First-principles data

B2Si3GeP2 [C2]
functional: MACE-MPA-0 (machine-learned potential)
bulk elastic modulus: 113 GPa

lead thiosilicate [Ama2, #40]
functional: PET-OMAD-S (machine-learned potential)
bulk elastic modulus: 35 GPa